Computed values

| compound | space group | system | method | remark | lowest principal value of the saddle's elastic dipole less the ground state's orientation average (positive if it expands the crystal) [eV] | middle principal value of the saddle's elastic dipole less the ground state's orientation average (positive if it expands the crystal) [eV] | highest principal value of the saddle's elastic dipole less the ground state's orientation average (positive if it expands the crystal) [eV] |
|---|---|---|---|---|---|---|---|
| Nb | Im-3m | O migration by the interstitial mechanism, path: the lowest for long-range travel | DFT (r2SCAN) | an unconfirmed saddle; the same calculation in PBEsol missed its lab check | 0.7 | 4.8 | 4.8 |
| wurtzite GaN | - | diffusion of interstitial palladium, path: the lowest for long-range travel within one plane, charge +2 | DFT (PBEsol) | a change of spin could lower the barrier; a rival form or path lies close; the supercell may bias an open shell's anisotropy; not checked against measurements | 0.4 | 3.2 | 7.4 |
| 3C-SiC | - | diffusion of interstitial indium, path: the lowest for long-range travel, charge +3 | DFT (PBEsol) | not checked against measurements | -7.4 | -4.7 | 21.7 |
| alpha-Ti | P63/mmc | Sn migration by the vacancy mechanism, path: the lowest for long-range travel within one plane, on Ti's site, paired with a vacancy of Ti | DFT (PBEsol) | a rival form or path lies close; this method missed its lab check | -6.1 | -1.6 | 3.3 |
| diamond-cubic Ge | Fd3̄m, cubic | diffusion of interstitial platinum, path: the lowest for long-range travel, charge 0 | DFT (r2SCAN) | this method missed its lab check | -3.9 | -2.6 | 2.8 |
| HfZrO₄ | Pc, monoclinic | diffusion of interstitial tungsten, an ordered alloy, path: the lowest for long-range travel along one line, charge +2 | DFT (PBEsol) | a rival form or path lies close; not checked against measurements | -26.7 | 0.4 | 10.1 |
| beta-Si₃N₄ | P6₃/m, hexagonal | diffusion of interstitial chromium, path: the lowest for long-range travel along one line, charge +1 | hybrid DFT (HSE06) | the supercell may bias an open shell's anisotropy; not checked against measurements | -0.5 | 0.4 | 0.4 |
| MnP-type NiSi | - | migration of the W_Ni–v_Ni pair, path: the lowest for long-range travel along one line | DFT (PBEsol) | a rival form or path lies close; not checked against measurements | -17.1 | -3.5 | 15.5 |